DFT results

Q: What does r2SCAN give for missing O atom with S added, near the boundary of amorphous Al<sub>2</sub>O<sub>3</sub> on amorphous InGaZnO<sub>4</sub> (a-InGaZnO<sub>4</sub> side of interface 1, d = 0.2 Å) (remark: one site in one model; shallow levels aren't counted; the passivant doesn't stay bonded at the defect; the defect moves or rebonds away from this site; includes a wider rearrangement of the stack; a more oxidized form may be more stable; its depth differs with its charge)?
A: The stable charge with the Fermi level at the VBM of amorphous InGaZnO4 is 6 e.

Q: What does TASK give for Ga_i near the amorphous SiO<sub>2</sub>/amorphous InGaZnO<sub>4</sub> interface, model 2 (2.3 Å inside a-SiO<sub>2</sub> from interface 2, O coordination number 4 (q = +3) and 1 (q = +1)) (remark: one site in one model; shallow levels aren't counted; its depth differs with its charge)?
A: The stable charge with the Fermi level at the VBM of amorphous InGaZnO4 is 3 e and the stable charge with the Fermi level at the CBM of amorphous InGaZnO4 is 1 e.

Task: estimate the r2SCAN result for interstitial oxygen near the interface between amorphous HfO<sub>2</sub> and the underlying amorphous InGaZnO<sub>4</sub> (amorphous InGaZnO<sub>4</sub> layer, 4.5 Å away from interface 2, bonded to 2 oxygen when the charge is +2, and to 1 indium and 2 zinc when it is -2) (remark: one site in one model; shallow levels aren't counted; the defect moves or rebonds away from this site; its depth differs with its charge).
Answer: stable charge with the Fermi level at the VBM of amorphous InGaZnO4 1 e and stable charge with the Fermi level at the CBM of amorphous InGaZnO4 -2 e